Calculated properties

r2SCAN+rVV10 gives AcBiOSe$_2$ (#129) an electron effective mass m* of 0.18 m0.
r2SCAN predicts that VCrCoIr (#47) has a bulk modulus B$_0$ of 214 GPa.